Calculated properties

Within r2SCAN, Fr2MnI2Cl4 [I4/mmm, no. 139] (remark: doubtful: the cell and its end members may not have kept one structure) is found to have a Fr2MnCl6–Fr2MnI6 mixing energy (Fm-3m endmembers as reference) of 2.573 meV per atom.